Calculations on cubic spinel germanium nitride with r²SCAN yield a mean electron effective mass of 0.39 electron masses.
With r²SCAN, we obtain for AlTe (C2/m) (on the lattice of GaTe) (remark: doubtful) a mean electron effective mass of 0.46 electron masses.
Calculations on Ga5Al3Se5S3 (P3m1) (at 6 GPa) with TASK yield a mean electron effective mass of 0.71 electron masses.
Calculations on rhombohedral As3 Cd1 Cs1 O6 (#146) with DFT-LDA yield a mean electron effective mass of 0.89 electron masses.
Calculations on rhombohedral Al4 As4 Ga1 P1 (#160) (+1.12% [1-100]/[11-20] shear strain) with r²SCAN (remark: doubtful) yield a mean electron effective mass of 0.34 electron masses.
Calculations on cubic calcium metasilicate perovskite with rMGGAC (remark: doubtful: the run may have ended in a false, metastable or unconverged electronic or spin state) yield a mean electron effective mass of 0.39 electron masses.
Calculations on tetragonal Cd1 Ge1 Li2 S4 (#121) with r²SCAN yield a mean electron effective mass of 0.27 electron masses.
With GFN1-xTB (tight binding), we obtain for tetragonal As1 B2 P1 (#122) (remark: doubtful) a mean electron effective mass of 0.38 electron masses.
Calculations on triclinic F7 Pb1 Sb1 (#2) with HSE yield a mean electron effective mass of 1.01 electron masses.
With mTASK, we obtain for tetragonal Cd1 Hg1 Pb2 Se4 (#121) a mean electron effective mass of 0.33 electron masses.
Calculations on triclinic C₁₄H₄Se₁₂ (#2) with r2SCAN+D3(BJ) yield a mean electron effective mass of 2.28 electron masses.
Calculations on orthorhombic Al1 As3 Ga4 Sb2 (#44) (at 2 gigapascals) with LAK (remark: doubtful) yield a mean electron effective mass of 0.10 electron masses.
Calculations on trigonal Mg4 O8 Si1 Sn1 (#156) (under uniaxial strain of -1% in the [1-100] direction) with GGA-PBEsol yield a mean electron effective mass of 0.41 electron masses.
Calculations on Zr2TiS6 (P-31c) with vdW-DF3-opt1 yield a mean electron effective mass of 0.64 electron masses.
With v2-sregTM, we obtain for orthorhombic silver aluminium selenide (AgAlSe₂) (#72) a mean electron effective mass of 0.23 electron masses.
Calculations on monoclinic O6 Pb2 Sc1 Ta1 (#14) with r²SCAN yield a mean electron effective mass of 0.36 electron masses.
Calculations on trigonal O8 Pb1 Zn7 (#156) (biaxially strained by +4.5% in the (0001) plane) with GGA-PBEsol yield a mean electron effective mass of 0.53 electron masses.
With r²SCAN, we obtain for hexagonal zinc metatitanate (under uniaxial strain of +1% in the [0001] direction, other dimensions fixed) (remark: doubtful) a mean electron effective mass of 3.13 electron masses.
With HSE06+D3, we obtain for fcc argon (at 2 gigapascals) a mean electron effective mass of 0.51 electron masses. In the lab, Ar (solid, Fm-3m) at ambient pressure shows an electron mass of 0.5 m_e (from Wannier series of Xe impurity, impurity exciton spectra).
With DFT-LDA, we obtain for rhombohedral F4 H1 Li5 (#166) a mean electron effective mass of 0.74 electron masses.
Calculations on monoclinic C₄H₄N₈O₂ (#14) (under uniaxial strain of +1.2% in the [001] direction) with HSE06+D3 yield a mean electron effective mass of 5.59 electron masses.
Calculations on orthorhombic CH₃SiNO (#62) with HSE06+D3(BJ) yield a mean electron effective mass of 1.06 electron masses.
With PBEsol+U+SOC, we obtain for monoclinic C₄H₁₂CuN₂O₄ (#14) (at 1 gigapascals) (remark: doubtful) a mean electron effective mass of 4.77 electron masses.
With PBEsol+D3, we obtain for carbon dioxide phase III (under uniaxial strain of -1.2% in the [100] direction) (remark: doubtful: the differences between the cells may be largely numerical noise or rounding) a mean electron effective mass of 1.61 electron masses.